## TiTa3WB5O20 (space group Imm2)
DFT-HSE06 results
computed band gap: 3.56 eV

## Sr3Ga4O6S3 (space group P312)
r2SCANh results
computed band gap: 3.71 eV

## BiGeRuO7 (space group Cmc21)
r2SCAN+rVV10 results
computed band gap: 0.53 eV

## β-Si3N4 (space group P63/m)
DFT-HSE06 results
computed band gap: 5.77 eV
experiment: Si3N4 (amorphous): band gap = 5.0 eV (stoichiometric)

## WMo2N6 (tungsten molybdenum nitride) (space group I41/amd)
DFT-r2SCAN results
computed band gap: 0.56 eV

## intermetallic BaTi2Bi2 (space group I4/mmm)
DFT-PBEsol results
computed band gap: 0.00 eV

## Sn3Bi2 (space group P-3m1)
r2SCAN+rVV10 results
computed band gap: 0.00 eV

## MgGa2SiP4 (space group I-42m)
DD-RSH-CAM with spin-orbit coupling results
computed band gap: 2.27 eV

## Ta3SiBi2 (space group P-1)
DFT-r2SCAN results
computed band gap: 0.00 eV

## CuSc3O5 (space group Pmn21)
DFT-r2SCAN results
computed band gap: 2.59 eV

## ordered Sc0.6In0.4N (space group R-3m)
DFT-r2SCAN results
computed band gap: 1.07 eV

## LaSc3Si3 (space group Cmcm)
DFT-r2SCAN results
computed band gap: 0.00 eV